DFT results

MgSiP2O8 (space group Amm2), neutral P vacancy (site 2 of 2), 24-atom cell, from the pure elements; r2SCAN (remark: doubtful); ΔE_f 13.0 eV
Ni₂Zn₃Si (space group Fd-3m), neutral vacant Ni site (VNi), vs. pure elements, 24 atoms/cell; PBEsol (remark: doubtful: it includes the strain energy of another functional's geometry); ΔE_f 2.1 eV
ScGa3O6 (space group Cm), neutral O vacancy (next to 3 Ga), 30-atom cell, from the pure elements; SevenNet-l3i5+D3(BJ) (machine-learned potential); ΔE_f 4.5 eV
IrCoCu₂Al₄ (space group Cmm2), neutral Ir-on-Cu antisite (IrCu), vs. pure elements, 32 atoms/cell; LDA (remark: doubtful: it includes the strain energy of another functional's geometry); ΔE_f -0.6 eV
Ga2NP (space group R3m), neutral Ga vacancy (next to 3 N and 1 P), 28-atom cell, from the pure elements; PBEsol; ΔE_f 2.9 eV
Hf2CS (space group R-3m), neutral S vacancy, 28-atom cell, from the pure elements; PET-MAD-S 1.6 (machine-learned potential); ΔE_f 4.1 eV
Fe₂Co₃Ga (space group P4/mmm), neutral vacant Co site (VCo) (next to 6 Co and 8 Fe), vs. pure elements, 24 atoms/cell; PBEsol; ΔE_f 1.8 eV
In₇As₆Sb (space group I-4m2), neutral As-on-In antisite (AsIn) (site 4 of 4), vs. pure elements, 28 atoms/cell; PBEsol; ΔE_f 1.4 eV
sodium selenate (space group Fddd), neutral vacant Se site (VSe), vs. pure elements, 28 atoms/cell; PBE; ΔE_f 10.6 eV
MnS (space group R-3m), neutral S interstitial, 28-atom cell, S-rich; SevenNet-0 (machine-learned potential) (remark: doubtful); ΔE_f 1.8 eV
TiNbAl6 (space group C2/m), neutral Al vacancy (next to 8 Al, 3 Nb and 1 Ti), 24-atom cell, from the pure elements; PBEsol; ΔE_f 2.9 eV
wurtzite MgTe (space group P63mc), neutral Mg interstitial, 36-atom cell, Te-rich; PBE; ΔE_f 3.8 eV
Si3C2Ge (space group Pmm2), neutral C vacancy (site 2 of 3), 24-atom cell, from the pure elements; revPBE (remark: doubtful: it includes the strain energy of another functional's geometry); ΔE_f 2.2 eV
In2AsSb (space group P3m1), neutral Sb-on-In antisite (next to 1 As and 3 Sb), 36-atom cell, from the pure elements; LDA (remark: doubtful: it includes the strain energy of another functional's geometry); ΔE_f 1.3 eV
SnSiC2 (space group P3m1), neutral Sn vacancy (site 3 of 3), 36-atom cell, from the pure elements; SevenNet-0 (machine-learned potential); ΔE_f 5.1 eV
ScInAlN₃ (space group P3m1), neutral vacant Al site (VAl), vs. pure elements, 24 atoms/cell; PBE; ΔE_f 7.0 eV
PtNi₃Si₄ (space group Pm), neutral Si-on-Ni antisite (SiNi) (site 3 of 3), vs. pure elements, 32 atoms/cell; PBEsol; ΔE_f 2.8 eV
NaSrIn3P4 (space group P-43m), neutral In vacancy, 36-atom cell, from the pure elements; SevenNet-0+D3(BJ) (machine-learned potential); ΔE_f 2.1 eV
Re₂N (space group P6₃/mmc), neutral interstitial N (Nᵢ), 24-atom supercell, N-rich conditions; PBEsol; ΔE_f 2.6 eV
In5AlSb6 (space group Pmm2), neutral In vacancy (site 2 of 3), 24-atom cell, from the pure elements; PBEsol (remark: doubtful); ΔE_f 2.2 eV
silicon carbide (space group P6₃/mmc), neutral vacant Si site (VSi), 48-atom supercell, Si-rich conditions; optB88-vdW (remark: doubtful: it includes the strain energy of another functional's geometry); ΔE_f 1.0 eV
Hf₃SnSe₂S₆, neutral Se-on-S antisite (SeS) (next to 2 Hf and 1 Sn) in a sheet, vs. pure elements, 36 atoms/cell; RPBE (remark: doubtful: it includes the strain energy of another functional's geometry); ΔE_f 0.3 eV
MgZnO₂ (space group Pmn2₁), neutral vacant Zn site (VZn), biaxial ε_∥ = +2% in (001) ({0001} in hexagonal indices), 32 atoms/cell, μ_i from the pure elements; PBEsol; ΔE_f 6.0 eV
In₂NP (space group R3m), neutral P-on-In antisite (PIn) (next to 1 N), vs. pure elements, 28 atoms/cell; PBEsol; ΔE_f -0.4 eV
MgGeO3 (space group C2/m), neutral Ge-on-Mg antisite, 30-atom cell, from the pure elements; LDA (remark: doubtful: it includes the strain energy of another functional's geometry); ΔE_f 4.5 eV
GaAlP2 (space group P3m1), neutral Ga vacancy, 36-atom cell, from the pure elements; PBE (remark: doubtful: it includes the strain energy of another functional's geometry); ΔE_f 4.3 eV
NbW₂Mo₂C₅ (space group P3m1), neutral vacant W site (VW) (site 2 of 2), vs. pure elements, 40 atoms/cell; PET-MAD-S 1.6 (machine-learned potential); ΔE_f 5.9 eV
Pt₄GeSi₃ (space group Pmc2₁), neutral interstitial Si (Siᵢ), vs. pure elements, 32 atoms/cell; PET-MAD-S 1.6 (machine-learned potential); ΔE_f 3.2 eV
Zr₂W₂C₃ (space group R3m), neutral vacant C site (VC) (site 1 of 3), vs. pure elements, 28 atoms/cell; SevenNet-l3i5 (machine-learned potential); ΔE_f 1.4 eV
YTiGe (space group P4/nmm), neutral Ti vacancy, 24-atom cell, from the pure elements; r2SCAN; ΔE_f 2.3 eV
WSn₃S₈ (space group R-3m), neutral interstitial S (Sᵢ), vs. pure elements, 24 atoms/cell; PW91 (remark: doubtful: it includes the strain energy of another functional's geometry); ΔE_f 0.5 eV
NbW₃S₄Se₄ (space group P3m1), neutral vacant Se site (VSe) (site 1 of 4), vs. pure elements, 36 atoms/cell; PBE+D3(BJ); ΔE_f 2.4 eV